Calculated properties

Task: estimate the LDA result for ScGaO3 (space group C2/m).
Answer: conduction-band effective mass 1.11 m_0

Q: What does SevenNet-0 (machine-learned potential) give for ordered Sn0.25Ge0.25Si0.5O2 (space group No. 6) (-2% (010) biaxial strain)?
A: The E(ε) − E(0) is 9.829 meV per atom and the average in-plane stress (σxx + σyy)/2 (tensile > 0) is -8.467 GPa.